Computed values

Hf₄Al₂CN (space group P3̄m1, no. 164), biaxial ε_∥ = -2.4%, (0001) plane
functional: GGA-PBE
density of states N(E) averaged over approximately E_F ± 0.2 eV: 0.344 states/eV per atom
mean in-plane stress (negative in compression): -7.440 GPa

Pt₂Ni₂Ga₃Al₃ (space group Pm, no. 6), biaxial ε_∥ = +3%, (001) plane
functional: LDA
density of states N(E) averaged over approximately E_F ± 0.2 eV: 0.239 states/eV per atom

NbO₂ (space group Fm3̄m, no. 225), at 6 GPa
functional: optB88-vdW
density of states N(E) averaged over approximately E_F ± 0.2 eV: 1.171 states/eV per atom
Fermi-surface average of v_F: 1.851 10⁵ m/s

alpha-NiS (space group P6₃/mmc, no. 194), biaxial ε_∥ = +3.6%, (0001) plane
functional: LDA
density of states N(E) averaged over approximately E_F ± 0.2 eV: 0.710 states/eV per atom
Fermi-surface average of v_F: 3.645 10⁵ m/s
E_strained − E_unstrained: 26.59 meV/atom
mean in-plane stress (negative in compression): 9.154 GPa

TaGe (space group F4̄3m, no. 216)
functional: GGA-PBE
density of states N(E) averaged over approximately E_F ± 0.2 eV: 0.855 states/eV per atom
Fermi-surface average of v_F: 3.668 10⁵ m/s

SrCu2As2 (space group P-3m1), -1.2% biaxial strain in the (0001) plane
functional: GGA-PBEsol
density of states N(E) averaged over approximately E_F ± 0.2 eV: 0.597 states/eV per atom
E_strained − E_unstrained: 1.324 meV/atom
mean in-plane stress (negative in compression): -0.963 GPa

rock-salt LaS (space group Fm3̄m, no. 225)
functional: GGA-PBE
density of states N(E) averaged over approximately E_F ± 0.2 eV: 0.578 states/eV per atom
Fermi-surface average of v_F: 6.895 10⁵ m/s
orientationally averaged unscreened plasma frequency: 5.680 eV
bulk resistivity × MFP, directional mean: 11.26 10⁻¹⁶ Ω m²

Mg₄Ni₃ (space group C2/m, no. 12)
functional: GGA-PBEsol
density of states N(E) averaged over approximately E_F ± 0.2 eV: 0.616 states/eV per atom